LDA gives Cd2Ge2AsP3 (space group C2) a CBM effective mass of 0.05 m_0. rSCAN predicts that NaGeF2Br (space group P21/m) has a CBM effective mass of 0.81 m_0. r²SCAN gives Ca2Pb3As3O12Br (space group P63/m) a CBM effective mass of 0.98 m_0. HSE06 predicts that Cs2ZnSnTe4 (space group I-42m) has a CBM effective mass of 0.44 m_0. r²SCAN predicts that NaLiMnIBr3 (space group P1) (remark: doubtful) has a CBM effective mass of 4.28 m_0. r2SCAN+D3(BJ) predicts that a freestanding sheet of InGa2TeSe2 (space group Cm) (1L) has a CBM effective mass of 0.18 m_0. PBEsol predicts that PbCd3Se2TeS (space group Fmm2) has a CBM effective mass of 0.25 m_0. rev-vdW-DF2 gives a sheet of β-InSe (space group P63/mmc) (2 layers) a CBM effective mass of 0.15 m_0.